Simulation summary

A (112̄0) slab of Cs₂NaMnH₆ (space group P3̄m1) (film 12.4 angstroms in thickness) was studied in r2SCAN meta-GGA, where its γ_surf equals 0.25 J/m².
Within DFT-LDA, a (1 1 0) slab of TiNi₂Ga (space group P4/mmm) (film 8.5 angstroms in thickness) (remark: doubtful: it includes the strain energy of another functional's geometry) is found to have a γ_surf of 1.75 J/m².
Within BEEF-vdW, a (010) film of CuP4 (about 7 Å thick, with Sb for the outermost P) is found to have an E_vac − EF of 4.45 eV.
A sheet of MnSnSe₄ (space group C2/m) (1-layer slab) was studied in DFT-LDA, where its magnetic moment per atom equals 0.46 Bohr magnetons per atom.
Neutral Hᵢ in LaNi₆Si₄ (space group P6̄m2) (33-atom cell, chemical potentials of the pure elements) was studied in optPBE-vdW (remark: doubtful: it includes the strain energy of another functional's geometry), where its defect formation enthalpy ΔHf equals 0.75 eV.
famatinite-type Cu₃AsSe₄ was studied in r2SCAN meta-GGA (remark: doubtful: the average over energy may be far from the value at the Fermi level itself, and can even change the other way), where its density of states within about 0.4 eV of the Fermi energy equals 0.339 states/eV per atom.
Within vdW-DF-C09, a (0 0 1) slab of Pt₂Ni (space group I4₁/amd) (film 22.8 angstroms in thickness) (remark: doubtful: it includes the strain energy of another functional's geometry) is found to have a γ_surf of 2.89 J/m².
Within r2SCAN+D3(BJ), In₈BiAs₉ (space group Cm) (middle dopant pair) (remark: doubtful: it includes the strain energy of another functional's geometry) is found to have a defect–defect interaction energy (negative if attractive) of -0.079 eV.
Within MACE-MPA-0 (machine-learned potential), a (1 0 0) slab of TiRh₂Si (space group I4/mmm) (film 7.8 angstroms in thickness) is found to have a γ_surf of 2.06 J/m².
Within DFT-LDA, Ba2SrIn (space group P4/mmm) (remark: doubtful: it includes the strain energy of another functional's geometry) is found to have a ΔEf of -0.21 eV per atom.
A neutral La interstitial in La9In3N2 (space group P-3m1) (28-atom cell) was studied in r2SCAN+SOC, where its density of states within about 0.4 eV of the Fermi energy equals 0.840 states/eV per atom.
Within EAM (force field), the (100) surface of Ag2Cu7 (space group C2/m) (20.8 Å film) is found to have a γ_surf of 1.21 J/m².
A neutral Hg vacancy in TiHg2Cd (space group P4/mmm) (32-atom cell) was studied in GGA-PBEsol, where its density of states within about 0.4 eV of the Fermi energy equals 0.878 states/eV per atom, its spin polarization near EF equals -0.47 %, its net spin magnetic moment per cell equals 5.687 μ_B and its maximum site-projected spin moment equals 0.593 μ_B.
Within HSE06 hybrid DFT, a (1 0 0) slab of TiNi₂Al₅ (space group I4/mmm) (film 9.8 angstroms in thickness) (remark: doubtful: it includes the strain energy of another functional's geometry) is found to have a γ_surf of 1.90 J/m².
Mg_Ti (12-fold site) in Ti₅Se₄ (space group I4/m) (1/15 substitution) was studied in SevenNet-0 (machine-learned potential), where its substitution energy equals 1.52 eV.
Within HSE06 hybrid DFT, Pb_Ga in Zr₄GaAl (space group P4/mcc) (1/4 substitution) is found to have a substitution energy of 0.64 eV.
Within r2SCAN0, Ti substituting for Ba in BaSi2 (space group P4332) (1 in 8) (remark: doubtful) is found to have a computed widest gap in the density of states around EF of 1.307 eV and a computed energy of the lowest unoccupied state relative to the highest occupied state of 1.307 eV. When undoped BaSi2 (orthorhombic, BaSi2 type, Pnma) is measured, the band gap is 1.3 eV (300 K, indirect; one of two listed values).
Zr₄InGeN₂ (space group P6̄m2) was studied in GGA-PBEsol, where its compression modulus equals 155 GPa.
Within DFT-LDA, neutral Vac_Ca in Ca₂PtO₄ (space group Cmmm) (28-atom supercell) (remark: doubtful: the moment doesn't fit the electron count, so bands are partly filled on this k-mesh) is found to have a net spin magnetic moment per cell of 0.504 μ_B and a maximum site-projected spin moment of 0.053 μ_B.
Within PBEsol+DMFT, a (1 0 0) slab of RuCoNi (space group C2/m) (film 5.2 angstroms in thickness) is found to have a largest screened d-shell local moment in the paramagnetic phase of 1.155 μ_B, a highest instantaneous on-site magnetic moment of the d electrons of 1.754 μ_B and a quasiparticle mass enhancement of 2.622.
N_C (site 3 of 5) in WTi₂Si₂C₅ (space group R3m) (1/20 substitution) was studied in PET-OMAD-S (machine-learned potential), where its substitution energy equals -3.01 eV.
A (0 0 1) slab of orthorhombic perovskite calcium titanium oxide (film 10.7 angstroms in thickness) was studied in GGA-PBEsol, where its ionization potential equals 6.19 eV.
Within MACE-MPA-0 (machine-learned potential), a neutral C vacancy (next to 3 Mo and 3 W) in W3MoC4 (space group P-6m2) (32-atom cell, from the pure elements) is found to have a defect formation enthalpy ΔHf of 1.48 eV.
A neutral O interstitial in Pd2Cu3 (space group C2/m) (30-atom cell, Cu-rich) was studied in WC (remark: doubtful: it includes the strain energy of another functional's geometry), where its defect formation enthalpy ΔHf equals 0.12 eV.
Ag2Pd3Sn (space group C2/m) was studied in r2SCAN meta-GGA, where its volume equals 16.5 Å³/atom.
Within BEEF-vdW, a (100) film of SrPd2P4 (about 10 Å thick (on the ordered crystal's own axes), with Sb for the outermost P) is found to have an E_vac − EF of 4.15 eV.
Within mBEEF, a (0 0 1) slab of SrRhAs (space group P2₁3) (film 6.5 angstroms in thickness) (remark: doubtful: it includes the strain energy of another functional's geometry) is found to have a γ_surf of 1.02 J/m².
Within r2SCAN meta-GGA, the (110) surface of Nb4VMn5 (space group P4/mmm) (4.2 Å film) (remark: doubtful) is found to have an E_vac − EF of 4.35 eV.
TiNbMoAl (space group P4mm) was studied in GGA-PBEsol (remark: without LO-TO splitting), where its highest-frequency Γ mode without LO–TO splitting equals 313 cm-1.
Within BEEF-vdW, Na₃CrSiCO₇ (space group P2₁/m) (remark: doubtful: it includes the strain energy of another functional's geometry) is found to have a ΔEf of -2.10 eV per atom.
Cd_Zn in Mg₂ZnO₃ (space group P4₂/mmc) (1/8 substitution) was studied in HSE06 hybrid DFT (remark: doubtful: it includes the strain energy of another functional's geometry), where its substitution energy equals 1.21 eV.
A (1 0 0) slab of LaIrGe₂Si (space group I4mm) (film 6.6 angstroms in thickness) was studied in r2SCAN+SOC (remark: doubtful), where its density of states within about 0.2 eV of the Fermi energy equals 0.372 states/eV per atom.